Calculated properties

formula, symmetry, functional, root-mean-square displacement of Sn along one axis at 298 K by r2SCAN with dispersion forces [Å]
BeSnSb2, I-42d, "r2SCAN+rVV10, harmonic", 0.101
CuSn2Sb3, Cc, "r2SCAN+rVV10, harmonic", 0.1171
LiYPtSn, F-43m, "r2SCAN+rVV10, harmonic", 0.0731
Y2Ir2Sn, C2/c, "r2SCAN+rVV10, harmonic", 0.0803